DFT results

YSbO3 (R3m) was studied in hybrid DFT (HSE06), where its electron band mass equals 0.65 m0. Mg₆ZrTe₈ (Fm3̄m, No. 225) was studied in DFT (r2SCAN), where its electron band mass equals 0.23 m0. Na₆O₂S (P3̄1m, No. 162) was studied in mTASK, where its electron band mass equals 0.48 m0. LiK2BiBr6 (R3) was studied in DFT-PBEsol, where its electron band mass equals 0.74 m0.